Calculated properties

compound	symmetry	case	method	remark	result
gaseous ZnO⁻	-	doublet, anion of: zinc monoxide	ωB97X-D3(BJ)	-	Zn-O distance 1.760 Å
ScAl7N8	Cm	Fe on Sc's site, an ordered alloy	DD-RSH-CAM	this method missed its lab check	lowest stable charge -1 e
elementary step NH3* → NH2* + H* on (CH3)3CN-covered Mo(110) with 2.9 preadsorbed (CH3)3CN per nm²	-	surface cell area 1.75 nm²	harmonic transition-state theory on r²SCAN+rVV10//rev-vdW-DF2	the same calculation in rev-vdW-DF2 missed its lab check on clean surfaces' barriers; any barrier to entering the layer is left out	log10 of the reaction probability per collision from the gas (300 °C, if the layer doesn't block it) -0.9
the reaction SiH2Cl2* → SiH2Cl* + Cl* on Si-terminated C54-TiSi2(111) precovered with 8.8 Br per nm²	-	1.36 nm² cell	RPBE//rev-vdW-DF2	not checked against measurements; the surface itself rearranges; the layer rearranges into a lower form than its reference; an adsorbed state may be short-lived; the layer has a lower arrangement that the search missed; the search may have missed a lower arrangement of the layer; may include a further rebuilding of the surface; the layer is metastable	reaction energy (each species adsorbed separately) 1.45 eV
amorphous SiO2 surface with an OH density of 4.1 nm⁻²	-	reaction [C4H9O3P]H* + Ru(EtCp)(dmpd) → [C4H9O3P]Ru(EtCp)* + Hdmpd (Ru(EtCp)(dmpd) = (2,4-dimethylpentadienyl)(ethylcyclopentadienyl)ruthenium) at a full inhibitor layer of butylphosphonic acid (bound by BuPO3H2 + OH* → PC4H10O3* + H2O; 3.4 per nm²), surface cell area 1.45 nm², p = 10 Pa	transition-state theory on r²SCAN+rVV10	not checked against measurements; a higher saddle may lie on the way; an unconfirmed saddle; one patch of a glass that a learned potential made; the slab has a lower form; with estimated vibrations	Arrhenius activation energy of the reaction from the adsorbed state (250 °C) 1.57 eV; log10 of the prefactor of the reaction from the adsorbed state in s⁻¹ (250 °C) 14.2; log10 of the rate constant of the reaction from the adsorbed state in s⁻¹ (250 °C) -0.9; log10 of the reverse rate constant in s⁻¹ (250 °C) 0.6; log10 of the forward rate per site in s⁻¹, ignoring the reverse reaction (250 °C) -9.3
free pair of neutral yttrium and iridium atoms	-	lowest state found, referenced to the free atoms	scalar-relativistic r²SCAN	not checked against measurements; lacks spin-orbit coupling, which matters here	interaction energy (1.1 Å apart) 138.1 eV; interaction energy (1.2 Å apart) 83.16 eV; interaction energy (1.3 Å apart) 48.95 eV; interaction energy (1.4 Å apart) 27.45 eV; interaction energy (1.5 Å apart) 13.94 eV; interaction energy (1.6 Å apart) 5.538 eV
a-InGaZnO4 model prepared by cooling at 3 K/ps	-	O atom (bonded to 3 In and 1 Zn; 2.73 Å from the defect) at an O vacancy holding one H (charge -1; as H on metal; the missing O was bonded to 1 In, 1 Ga and 1 Zn; nearest metals In at 1.7 Å, Ga at 1.8 Å, Zn at 2.1 Å, Zn at 2.8 Å and Ga at 3.1 Å)	r2SCAN meta-GGA	not checked against measurements; a learned potential made the glass; metals trap two of the electrons, and in HSE06 such forms are almost never as stable as charge +1; without the cell's charged background, about 0.2 eV higher per unit of positive charge; with the core hole its sign may differ	initial-state O 1s binding-energy shift (relative to its element's mean in the defect-free film) -0.35 eV; initial-state O 1s binding-energy shift (relative to the same atom without the defect) -0.06 eV
C2H5(ads) on Mo5Si3(110) with Si termination	-	-	optB88-vdW//rev-vdW-DF2	the same calculation in rev-vdW-DF2 missed its lab check	formation energy (against CH4(g) and H2(g)) 0.69 eV
the gas-phase reaction Nb(CH3O)5 → Nb(CH3O)4 + CH3O	-	-	CCSD(T)//PBE0-D3(BJ)	not checked against measurements	reaction enthalpy at 298 K 388.0 kJ/mol
beta-Ga2O3	C2/m	Cr on Ga's site, on the Ga site with 4 O neighbours at a mean 1.84 Å, net spin 0 μB at charge +3 and 1 μB at charge +2	DD-r²SCAN	the host also self-traps holes; such values missed their lab check	vertical photoionization energy (hole release from charge +3) 1.94 eV
beta-Si3N4	-	Ta_i, charge +3, spin 1, about S6 symmetry, nucleus: Si with 4 N at 1.73 to 1.75 Å, 5.77 Å from the atom with the most spin, mean of 6 alike	HSE06 hybrid DFT	the isotropic part lacks core polarization	isotropic ²⁹Si hyperfine coupling a -0.37 MHz; axial ²⁹Si hyperfine coupling b (A∥ = a + 2b) -0.10 MHz
amorphous TiO2 with 4.1 OH per nm²	-	reaction Ru(tmm)(CO)3 → Ru(tmm)(CO)2* + CO (Ru(tmm)(CO)3 = tricarbonyl(trimethylenemethane)ruthenium) at a full inhibitor layer of acetylacetone (enol) (bound by Hacac + OH* → C5H7O2* + H2O; 2.0 per nm²), 1.46 nm² cell	rev-vdW-DF2//r²SCAN+rVV10	not checked against measurements; an unconfirmed saddle; one patch of a glass that a learned potential made	transition-state energy (relative to the separated reactants) 1.44 eV; activation barrier (from the adsorbed state) 2.14 eV; shift of the transition-state energy by the inhibitor (inhibited less uninhibited surface, each at its best site) 0.38 eV
bare (0001) surface of α-Al2O3	-	ordered monolayer of the sulfonic acid C10H5F17O3S (R-SO3H → RSO3* + H*, R = 1H,1H,2H,2H-perfluorodecyl, H* on a surface anion)	rev-vdW-DF2	not checked against measurements; a small difference, which magnifies errors; at one density or more, a surface atom has sunk, which raises the work function, and another form may be as low	reaction energy per added molecule (on going from 2.04 to 2.56 per nm², negative if favourable) -2.6 eV
reaction Ru(PhEt)(chd)* + O* → Ru(chd)* + cyclo[C(CH2CH3)CH(O)CHCHCHCH]* on Ru(10-15)	-	PhEt: ethylbenzene, chd: 1,3-cyclohexadiene	RPBE//rev-vdW-DF2	this method puts whole depositions too far uphill; a bond is so stretched that an adsorbate may be little more than its pieces	reaction energy (each species adsorbed separately) 1.03 eV
an O vacancy in amorphous In-Ga-Zn oxide (In:Ga:Zn = 1:3:2)	-	mean over samples, Fermi level at the conduction band minimum, against ½O2	r2SCAN meta-GGA	a learned potential made the glass; not checked against measurements	formation energy at the most stable site (charge +2) 2.53 eV; formation energy at the most stable site (charge 0) 2.77 eV
bare RuAl(110)	-	O atom (in C6H15O3Si; bonded to C and Si) of reacted Si(OEt)4 (split into C6H15O3Si (on Al and Ru) and C2H5O (on Al and Ru)), coverage 1.00 per nm²	PBEsol ΔSCF on r²SCAN+rVV10 geometries	not checked against measurements; other products may be lower; the hole is probably overscreened in this small cell	core-level O 1s binding-energy shift (relative to O bonded to C and Si in gaseous Si(OEt)4, after adding the adsorbate-free surface's work function) -0.70 eV
reaction Ni(tmeda)Cl2* → Ni(CH3N(CH3)CH2CHN(CH3)CH3)Cl2* + H* on Si-terminated NiSi2(111)	-	tmeda: tetramethylethylenediamine	RPBE//rev-vdW-DF2	this method puts whole depositions too far uphill; may be bound too weakly, as this method favours another spin	reaction energy (each species adsorbed separately) 1.14 eV
AlH2(acac)* → AlH2* + acac* on Cu(111)	-	acac: acetylacetonate	optB88-vdW//rev-vdW-DF2	the same calculation in rev-vdW-DF2 missed its lab check; only an estimate, as no saddle converged; further bonds break past the saddle	activation barrier from the adsorbed reactant 1.95 eV; energy of the transition state relative to the gas-phase reactant 0.58 eV
a-InZnO (In:Zn = 1:1)	-	O atom (bonded to 3 In; to 4 In without the defect; 3.60 Å from the defect) at interstitial H (charge -1; as a hydroxyl; nearest metals In at 2.7 Å, In at 2.7 Å, In at 2.9 Å, In at 3.1 Å and Zn at 3.1 Å)	HSE06 on r²SCAN geometries	such values missed their lab check; a learned potential made the glass; it may ionize in a larger cell; metals trap two of the electrons, and in HSE06 such forms are almost never as stable as charge +1; includes a lasting rearrangement of the glass; the sign means little, as η is near 1	quadrupole coupling C_Q of ¹⁷O -4.96 MHz
GaAs	F-43m, #216	Te_As at the (111) intrinsic stacking fault, in the q = +1 charge state	r²SCAN (VASP)	not checked against measurements; uncertain by about 0.005 eV from the potential step across the fault	segregation energy (on the site nearest the fault plane, negative if bound, from the side of the polar fault on which the guest's energy is lower) -0.046 eV
gas-phase reaction cyclo[CH2CH2CH2CH2CH2] → cyclo[CH2CH2CH2CH2CH] + H	-	-	a collision-limit estimate on PBE0-D3(BJ) with Lindemann falloff	not checked against measurements	log10 of an upper bound on the rate constant in s⁻¹ (300 °C, in 100 Pa of N2) -17.0
the gas-phase dissociation Cu(acac)(PF3)⁻ → Cu(PF3)⁻ + acac	-	acac: acetylacetonato	ωB97M-V//ωB97X-D3(BJ)	not checked against measurements	dissociation energy at 0 K 3.45 eV
GaN(0001), with NH2 on three in four of the top Ga atoms and NH3 on the rest	-	band of the antisymmetric deformation of NH3 bonded to Ga (mixed with the scissor of NH2 bonded to Ga; 6 modes per cell), 1.0 nm² cell	rev-vdW-DF2	the slab has an unscreened polarization field	harmonic wavenumber (intensity-weighted mean) 1623 cm-1
otherwise H-terminated Si(111)	-	reaction I* + H* → HI(g) (recombinative desorption) at two neighbouring top atoms (Si-I and Si-H), 1.15 nm² surface cell	HSE06-D3(BJ)//r²SCAN+rVV10	r2SCAN+rVV10 missed its lab check on barriers; no saddle was found	activation barrier 3.43 eV
elementary step SiN(CH3)2* + H* → HN(CH3)2* + Si* on NiSi(111) with mixed Ni/Si termination	-	-	rev-vdW-DF2	not checked against measurements	reaction energy (each species adsorbed separately) -0.02 eV
electron-impact ion-pair formation from gas-phase AsHCl2 giving AsCl2⁺ and H⁻	-	-	PBE0-D3(BJ)//ωB97X-D3(BJ)	not checked against measurements	thermochemical threshold energy at 0 K 10.73 eV
structural model 2 of the SiO2 film on Si3N4	-	N atom (bonded to 3 Si at 1.72 to 1.93 Å; 1.9 Å from the defect's centre; 1.3 Å into the amorphous Si3N4 from the interface) at a Si dangling bond (backed by three N) (charge -1; 2.3 Å into the amorphous Si3N4 from the interface) in a stack	HSE06 ΔSCF	atoms' shifts narrowly missed their lab check; one small model of the interface	core-level N 1s binding-energy shift (relative to the same atom without the defect) -1.50 eV
otherwise H-terminated Ge(110)	-	band of the twist of SiH2 bonded to Ge and Si (mixed with the rock of SiH3 bonded to Si; one mode per cell) at the reacting site after the step Si2H6(g) → Si2H5* + H* (at two bonded surface atoms (bare Ge and bare Ge)), cell area 1.4 nm²	r²SCAN+rVV10	the product may have lower forms	share of the named motion in the band 74 %
short-circuited Pt(111)/wurtzite Al0.67Sc0.33N(0001)/Pt(111) capacitor	-	8 cation planes thick, ordered alloy with zigzag chains of the rarer cation, at +1% biaxial strain, fcc Pt strained to fit the film, abrupt single-domain model	r²SCAN+rVV10	not checked against measurements	out-of-plane zero-field polarization of the structure in the film's middle (counted from the layered hexagonal structure) 100.5 μC/cm²; electric displacement field in the film's middle 101.1 μC/cm²; out-of-plane strain in the film's middle (relative to the bulk at the same in-plane lattice) 0.1 %; mean out-of-plane polar cation-anion offset in the bulk 0.47 Å
In-Ga-Zn oxide (amorphous, 2:2:1 metal atomic ratio)	-	In atom (bonded to 6 O at 2.17 to 2.22 Å), defect-free, melt-quenched sample 7	r2SCAN meta-GGA	such values missed their lab check, which had only other elements; a learned potential made the glass	quadrupole coupling C_Q of ¹¹⁵In -56 MHz; field-gradient asymmetry η 0.85
the gas-phase dissociation GaBr3(thf) → GaBr3 + THF	-	thf: tetrahydrofuran	B2GP-PLYP-D3(BJ)//ωB97X-D3(BJ)	not checked against measurements	bond dissociation energy at 0 K 1.23 eV
gaseous LuCl	-	name: lutetium monochloride	ωB97M-V//ωB97X-D3(BJ)	not checked against measurements	vertical ionization energy 7.28 eV; adiabatic ionization energy 7.23 eV